Calculated properties

HSE06 on r²SCAN geometries run on amorphous InGaZnO4 of low density (4.75 g/cm³), O atom (neighbours Zn at 1.96 Å (which has 3 O), In at 2.09 Å (5 O), In at 2.12 Å (5 O); 3.19 Å from the defect) at interstitial H (charge -1; as H on metal; nearest metals Zn at 1.6 Å, Zn at 1.7 Å, Ga at 3.7 Å, In at 3.8 Å and Zn at 3.9 Å) (remark: such values missed their lab check; a learned potential made the glass; usually not the lowest form at this charge; includes a lasting rearrangement of the glass) finished: C_Q(¹⁷O) = 4.32 MHz, EFG asymmetry parameter η = 0.66